Task: estimate the DFT (PBEsol) result for Ba2LaCu2TlO7 (space group Pmm2) (+0.5% uniaxial strain along [001]) (remark: doubtful).
Answer: D(E) averaged from about 0.4 eV below to about 0.4 eV above EF 0.157 states/eV per atom

Task: estimate the PET-OMAD-S (machine-learned potential) result for Al₂As₂LaRb (space group Pm, #6) (remark: without LO-TO splitting).
Answer: maximum zone-center phonon frequency (no LO-TO splitting) 330 cm^-1

Q: What does GFN1-xTB (tight binding) give for CGe₇Si₈ (space group C2, #5) (under biaxial strain of +1.5% in the (001) plane) (remark: doubtful)?
A: The electron band mass is 0.31 m0.

Q: What does PBE+U give for BaLa2MnO5 (space group I4/mcm)?
A: The maximum site-projected spin moment is 4.450 μ_B.